{"formula": "ScAl2Si", "sg": "Cmcm", "xc": "AM05", "calculated Eg [eV]": 0.00}
{"formula": "LuLaO2", "sg": "R-3m", "xc": "SevenNet-l3i5 (machine-learned potential)", "bulk modulus K [GPa]": 111}